Computed values

Crystal	Symmetry	System	Functional	Remark	Effective mass of electrons [mₑ]	experiment
Ba2 O9 Sr1 Ti3	P4mm	+1.6% biaxial strain in the (001) plane	DFT-PBEsol	-	0.59	-
ordered Ge0.5Si0.5O2	Cmmm	+2% biaxial strain in the (001) plane	DFT-PBEsol	-	0.33	-
sodium hexafluorophosphate	Fm-3m	-	DFT-PBEsol	-	0.68	-
S8 Sn3 Ti1	R-3m	-	DFT-PBEsol	-	0.64	-
ordered MoS1.5Se0.5	-	free-standing 2D crystal, +1.5% uniaxial strain along a shortest lattice vector	DFT-r2SCAN	-	0.44	-
cubic SrF2	Fm-3m	+1.6% biaxial strain in the (110) plane	PBE+D3(BJ)	-	0.51	-
Cs2 F6 Li1 Mo1	Fm-3m	-	PW91	doubtful	7.37	-
Cd1 Mg1 O3 Zn1	Cm	-	DFT (LDA)	-	0.16	-
ordered AlP0.5As0.5	P-4m2	on the lattice of Ga2PAs	PBEsol+D3(BJ)+SOC	-	0.28	-
Ge1 O4 Pb1 Rb2	C2	-	DFT-PBEsol	doubtful	1.79	-
Na4 O5 Te1	P-1	at 8 GPa	DFT-PBE	-	0.46	-
Al1 N3 Y2	R3	-	DFT-PBEsol	-	0.31	-
trigonal tellurium	-	-	DFT-r2SCAN	-	0.10	electron mass = 0.08 m_e (density-of-states)
ordered In0.4Ga0.6P	R3m	-	DFT-PBEsol	-	0.11	-
Cs1 F6 K1 Ni1	F-43m	-	DFT-PBEsol	-	3.71	-
Pb1 S1 Te1 Zn1	R3m	-	DFT-PBEsol	-	0.42	-